| compound | space group | case | theory | remark | result |
|---|---|---|---|---|---|
| orthorhombic HfGeO4 | Cmmm | - | TASK | - | theoretical band gap 2.97 eV |
| In4N3As | Pmm2 | - | GGA-PBE | - | density of states within about 0.2 eV of the Fermi level 0.107 states/eV per atom |
| Na2Co2B2O7 | P-31c | - | r²SCAN | - | theoretical gap between filled and empty bands at the mesh's k-points, which can be wider than the band gap (0 if under 0.1 eV) 0.39 eV |
| ZrTiMo2Si4 | Pmm2 | - | GGA-PBE | - | volume 15.8 Å³/atom |
| orthorhombic CaBaZr2O6 | Amm2 | - | LDA | - | energy of formation -3.75 eV/atom |
| trigonal TaTiS3Te | P3m1 | - | optB88-vdW | - | density of states within about 0.2 eV of the Fermi level 0.740 states/eV per atom |
| trigonal CdZnSeTe | P3m1 | +1.6% axial strain in the [11-20] direction | GGA-PBEsol | - | lattice constant a 4.257 Å; lattice constant c 7.110 Å; density 5.654 g/cm³; mean distance to the nearest neighbour 2.583 Å; shortest distance from Zn to its first shell of neighbours 2.541 Å; longest distance from Zn to its first shell of neighbours 2.628 Å |
| tetragonal Fe2Pt3Ni3 | P4mm | +1% axial strain in the [001] direction | GGA-PBEsol | doubtful | mean transverse strain -0.385 % |
| orthorhombic BaZnOS | Cmcm | - | r2SCAN+D3(BJ)-ATM | - | mean electronic relative permittivity 4.753; long-wavelength refractive index (mean over directions) 2.180 |
| monoclinic Ge5STe4 | Cm | - | GGA-PBE | - | hole mass (harmonic mean over directions) 0.259 m_e |
| Ge5SiN8 | R-3m | - | mBJ | - | theoretical smallest direct gap 3.519 eV |
| monoclinic TaW3Ag | Cm | +1% axial strain in the [001] direction | r²SCAN | doubtful: the average over energy may be far from the value at the Fermi level itself, and can even change the other way | density of states within about 0.2 eV of the Fermi level 0.618 states/eV per atom |